First-principles data

compound & theory & interatomic distance R(Ni-S) of the newly created bond in the first product [angstrom] & first-product Mayer bond order for the newly created Ni–S bond & net atomic charge of Ni in the first product by Hirshfeld partitioning [e] & new H–Cl bond length in the second product [angstrom] & H–Cl Mayer bond order in the second product (new bond) \\
\hline
the gas-phase protolysis NiCl2 + CH3SH → Ni(CH3S)Cl + HCl & ωB97X-D3(BJ) & 2.10 & 1.25 & 0.35 & 1.28 & 0.99 \\